| crystal | space group | system | theory | remark | result |
|---|---|---|---|---|---|
| silicon carbide | P6₃mc | P_C at a 90° C-core Shockley partial on the (0001) basal plane, 4H polytype, Burgers vector 1/3⟨1-100⟩, line along ⟨11-20⟩, glide plane (0001), core structure: glide set, with the double-period reconstruction, one defect per 12.3 Å of line | r2SCAN | this method missed its lab check in Si | defect–dislocation interaction energy, attraction counted as positive, Fermi energy 0.48 eV above the valence band edge 1.77 eV; defect–dislocation interaction energy, attraction counted as positive, Fermi energy 2.4 eV above the valence band edge 2.29 eV |
| amorphous InGaZnO_x (In/Ga/Zn molar ratio 4/1/1) | - | O atom (bonded to 3 In and 1 Zn; 3.55 Å from the defect) at an O vacancy (charge +2; the missing O was bonded to 3 In and 1 Ga; nearest metals Ga at 2.3 Å, In at 2.6 Å, In at 2.6 Å, In at 2.6 Å and Zn at 2.7 Å) | LAK on r²SCAN geometries | such values missed their lab check; a learned potential made the glass | C_Q (e²qQ/h) of ¹⁷O -1.85 MHz |
| clean β-Ga₂O₃(010) surface | - | N atom (bonded to 2 C and Hf) of intact adsorbed Hf(NMe2)4, coverage 0.73 per nm² | r²SCAN on r²SCAN+rVV10 geometries | the surface is metastable, as it has a lower form; partly dissociated, with a bond stretched by over 18%; a bond of the surface opens | N Bader charge (ground state) -1.27 e; net Bader charge of the core-ionized nitrogen atom, core-hole charge included -1.21 e; core-hole-induced increase in the adsorbate's Bader electron count (overestimates CT) 0.25 |
| clean 2×1 surface of pseudomorphic Si₀.₅Ge₀.₅(001) with the Si in-plane lattice parameter (in-plane strain −2.0%) | - | reaction AsH3(g) → AsH2* + H* (dissociative adsorption; AsH2 goes to the Si atom and H to the Ge atom) at the two atoms of one dimer (bare Si and bare Ge), 2.36 nm² cell | RPBE//r²SCAN+rVV10 | r2SCAN+rVV10 missed its lab check on barriers; one random arrangement of the alloy | forward reaction barrier from the adsorbed state 0.70 eV; energy of the transition state above the separated reactants 0.34 eV; activation energy for the back reaction 1.58 eV |
| encounter complex in the gas-phase protolytic reaction of ScBr₃ with PH₃ yielding Sc(PH₂)Br₂ and HBr | - | singlet | ωB97X-D3(BJ) | - | Sc–Br distance (bond broken in the reaction) 2.43 Å; Mayer bond order of the Sc–Br bond broken in the reaction 1.04; H–P distance (bond broken in the reaction) 1.41 Å; Mayer bond order of the H–P bond broken in the reaction 0.96; Sc-P bond distance (bond that forms during the reaction) 2.66 Å; MBO(Sc–P) for the bond formed during the reaction 0.53 |
| zirconium mononitride | Fm3̄m | in compression along [100], other stresses relaxed | PBEsol | not checked against measurements; in r2SCAN an instability sets in before the peak | ideal compressive strength (first maximum of the true stress) 358.2 GPa; compressive ε_eng at σ_peak 24 % |
| diamond cubic silicon | Fd3̄m | Zn at a substitutional site paired with Te at a substitutional site (Zn_Si–Te_Si), charge +1, spin 1/2, about Cs symmetry, nucleus: Zn with 3 Si at 2.32 to 2.39 Å and 1 Te at 2.69 Å, part of the defect, 2.39 Å from the atom with the most spin | DD-PBE0 on HSE06 geometries | probably depends on the cell's size | Voronoi atomic spin population ρ 0.090 electrons |
| oxalic-acid-induced rupture of the Ga-O linkage in the Ga(OH)₂(H₂O)-OGa(OH)₂(H₂O) cluster (a model of Ga₂O₃) in aqueous solution | - | 3 further explicit waters, etchant at 1 mol/L, a path on which the metal first binds the new group | ωB97M-V/SMD//B3LYP-D4 | this method missed its lab check; no saddle was found, so a constrained structure stands in for it; includes the metal's uptake of water; the metal may hold too few waters; forms with a further bridge, which can be much lower, were left out | ΔE_el(TS2, Ga–O formation) vs. separated reactants -124.1 kJ/mol |
| Sr/Hf co-doped rocksalt AlN with 4.17% Sr and 4.17% Hf on the cation sites | - | stress-free, one quasi-random Al44Sr2Hf2N48 cell | r²SCAN+rVV10 | the same calculation in HSE06 missed its lab check | calculated E_g (counting any defect levels) 3.3 eV |
| exchange reaction SiH(OCH₃)₃(g) + BH₃(g) → SiH₂(OCH₃)₂(g) + BH₂OCH₃(g) | - | - | transition-state theory with Eckart tunneling on PBE0-D3(BJ)//ωB97X-D3(BJ) | not checked against measurements; overstated, as the saddle lies below the reactants | log10(k_∞/cm³ molecule⁻¹ s⁻¹) at 100 °C -12.8; log10(k_∞/cm³ molecule⁻¹ s⁻¹) at 200 °C -13.1; log10(k_∞/cm³ molecule⁻¹ s⁻¹) at 300 °C -13.3; log10(k_∞/cm³ molecule⁻¹ s⁻¹) at 400 °C -13.4 |
| nitrogen on the oxygen site near the interface of a-HfO₂ on a-In₃GaZn₂O₈ | - | 0.5 Å into the amorphous HfO2 from interface 1, at a site bonded to 2 Hf + 1 In + 1 Zn | TASK | one site in one model; one charge is only metastable; includes a wider rearrangement of the stack; not converged with the cell's size; the same calculation in HSE06 missed its lab check | (+3/+2) charge transition level above the VBM of amorphous In₃GaZn₂O₈ -0.42 eV |
| amorphous In-Ga-Zn oxide (In:Ga:Zn = 1:3:6) | - | Zn atom (bonded to 4 O; 3.30 Å from the defect) at interstitial H (charge +1; as a hydroxyl; nearest metals Zn at 2.2 Å, Zn at 2.4 Å, Ga at 2.4 Å, In at 2.7 Å and Zn at 2.8 Å) | r2SCAN | such values missed their lab check; a learned potential made the glass | zinc-67 quadrupolar coupling C_Q -19.1 MHz; η_Q 0.73 |
| interstitial oxygen near the interfaces of SiO₂ with the two polar faces of GaN | - | 0.8 Å into the amorphous SiO2 from interface 1, the Ga face, (0001), of GaN against SiO2, bonded to 2 Ga + 1 Si at charge +1, bonded to 1 Ga + 1 Si at charge -2 | HISS | one site in one model; a metastable level in HSE06; the defect moves or rebonds away from this site; the same calculation in HSE06 missed its lab check | defect transition level (0/-1) above E_V of GaN 2.75 eV; defect transition level (-1/-2) above E_V of GaN 2.43 eV |
| Hf diffusion along the Rh(111)/O-terminated α-quartz SiO₂(0001) coincidence interface | - | matched at 13:4 surface cells, rotated by 13.9°, SiO2 strained by -1.5% and -1.5% | RPBE | the same calculation in r2SCAN missed its lab check; an idealized interface | energy difference between substitutional Hf and the most stable state of Hf there 0.00 eV |
| amorphous Ga-Zn oxide (Ga:Zn = 1:1) | - | Zn atom (bonded to 4 O; 3.52 Å from the defect) at interstitial H (charge +1; as a hydroxyl; nearest metals Zn at 2.5 Å, Ga at 2.5 Å, Ga at 2.5 Å, Ga at 2.6 Å and Zn at 2.8 Å) | r2SCAN | not checked against measurements; a learned potential made the glass; includes a lasting rearrangement of the glass; without the cell's charged background, about 0.2 eV higher per unit of positive charge; with the core hole its sign may differ | initial-state Zn 1s core-level shift (CLS) from the mean Zn binding energy in the defect-free film -0.46 eV; defect-induced initial-state shift in the Zn 1s binding energy of the same atom -0.15 eV |
| pristine In₀.₅Ga₀.₅As(110) | - | Cl atom (in Cl3Si; bonded to Si; one of 3 alike) of reacted SiCl4 (split into Cl3Si (on As) and Cl (on Ga)), coverage 0.69 per nm² | PBEsol ΔSCF on r²SCAN+rVV10 geometries | not checked against measurements; the alloy is an ordered stand-in; other products may be lower | Cl 2p3/2 XPS chemical shift referenced to the Cl atom bonded to Si in the free SiCl₄ molecule -1.90 eV |
| wurtzite gallium(III) nitride | P6₃mc | N vacancy paired with a substitutional Cd impurity at the Ga site (V_N–Cd_Ga), in its lowest form at each charge | r2SCAN | not checked against measurements | (2+/0) level relative to the valence band maximum 0.06 eV; pressure coefficient of ε(+2/0) − E_V -38 meV/GPa; d[E_C − ε(+2/0)]/dP 74 meV/GPa |
| reaction Pt(MeCp)(CH3)3* + H* → Pt(CH3)3* + MeCpH* on Pt(111) | - | MeCpH: 1-methylcyclopentadiene | harmonic transition-state theory on rev-vdW-DF2 | this method missed its lab check on barriers; only an estimate, as no saddle converged | lg(k_f/s⁻¹) at 200 °C, site-normalised, unit coverages 5.7; lg(k_f/s⁻¹) at 300 °C, site-normalised, unit coverages 7.1; lg(k_f/s⁻¹) at 400 °C, site-normalised, unit coverages 8.0; log10 of the reverse rate coefficient in s⁻¹ per surface site at 300 °C, for unit coverages of the reacting species -9.4 |
| the reaction CH3C* → CH3* + C* on Al/Co-terminated CoAl(110) | - | - | harmonic transition-state theory on rev-vdW-DF2 | this method missed its lab check on barriers | log10 of the reverse rate coefficient in s⁻¹ per surface site at 300 °C, for unit coverages of the reacting species 3.1 |
| surface reaction HfBr₄* + SiI₃* → HfBr₃* + SiBrI₃* on the Si-terminated HfSi(210) surface (axes b < c < a) | - | - | r²SCAN+rVV10//rev-vdW-DF2 | the same calculation in rev-vdW-DF2 missed its lab check; an adsorbate has partly split; close to its periodic image, so may depend on the cell's size; only an estimate, as no saddle converged; a reactant or product has no intact minimum | activation energy relative to the separately adsorbed reactants 0.58 eV |
| amorphous InGaZnO_x (In/Ga/Zn molar ratio 1/1/2) | - | O atom (bonded to 2 In and 2 Zn; 2.86 Å from the defect) at an O vacancy (charge 0; the missing O was bonded to 2 In, 1 Ga and 1 Zn; nearest metals Ga at 1.6 Å, In at 1.9 Å, Zn at 2.3 Å, In at 2.7 Å and Ga at 3.0 Å) | LAK on r²SCAN geometries | such values missed their lab check; a learned potential made the glass; includes a lasting rearrangement of the glass | C_Q (e²qQ/h) of ¹⁷O 1.76 MHz |
| cubic Y2O3 | Ia-3 | Sn on Y's site, charge -2, spin 1/2, on the Y site with 6 O at a mean 2.28 Å, about C3 symmetry, nucleus: Y with 6 O at 2.25 to 2.32 Å, 5.9 Å from the atom with the most spin, mean of 3 alike | r²SCAN on HSE06 geometries | this charge is never the stable one | Voronoi atomic spin population ρ 0.001 electrons |
| single Al atom adsorbed at the B step edge (triangular microfacet) of Re(0001) | - | - | transition-state theory on PBEsol with r²SCAN+rVV10's prefactor | the same calculation in r2SCAN+rVV10 missed its lab check on barriers | terrace hopping rate per path at 25 °C 9.7e+08 s⁻¹; terrace hopping rate per path at 100 °C 5.1e+09 s⁻¹; terrace hopping rate per path at 250 °C 3.4e+10 s⁻¹; terrace hopping rate per path at 400 °C 9.9e+10 s⁻¹ |
| Al2O3 on cation-terminated In0.5Ga0.5As(001) | - | Ga atom (bonded to 1 O at 1.83 Å and 2 As at 2.40 to 2.49 Å; 0.0 Å from the defect's centre; 0.8 Å into the In0.5Ga0.5As from the interface) at a Ga dangling bond (backed by two As and one O) (charge +1; 0.8 Å into the In0.5Ga0.5As from the interface) in a stack | r²SCAN ΔSCF on HSE06 geometries | atoms' shifts narrowly missed their lab check; one small model of the interface; the alloy is an ordered stand-in | Ga 2p core-level shift relative to the mean binding energy inside defect-free In₀.₅Ga₀.₅As 1.05 eV |